Calculations on Ge on Si's site next to Zn on Si's site in diamond cubic Si (space group Fd-3m) (charge -1, spin 1/2, about Cs symmetry, nucleus: Si with 4 Si at 2.35 to 2.36 Å, 5.95 Å from the atom with the most spin, mean of 2 alike) with r2SCAN on HSE06 geometries (remark: sensitive to the k-mesh; the isotropic part lacks core polarization) yield an isotropic ²⁹Si hyperfine coupling a of -15.1 MHz and an axial ²⁹Si hyperfine coupling b (A∥ = a + 2b) of -4.05 MHz.